DFT (r2SCAN) gives the (110) face of ScPd₂Ga in Fm-3m, #225 (film thickness 11.1 Å) a surface energy of 1.28 J/m².